First-principles data

- O vacancy near the interface of SiO2 on Si3N4, a-SiO2 side, 1.5 Å from interface 1, site with 2 Si nearest neighbors: TASK (remark: one site in one model; one charge is only metastable; includes a wider rearrangement of the stack; not converged with the cell's size; the same calculation in HSE06 missed its lab check) thermodynamic charge-state transition energy (+2/0) measured from the valence band top of amorphous Si3N4 -0.44 eV